Formula & Symmetry & Case & Method & Modulus of the Burgers vector for this slip [Å] \\
\hline
HfC & Fm-3m & slip by 1/2[1-10] on (111) & r2SCAN & 3.282 \\